{"compound": "hexagonal Rb₂MnF₆", "system": "in the ferromagnetic phase", "method": "mTASK", "magnetic moment [μB/atom]": 0.33}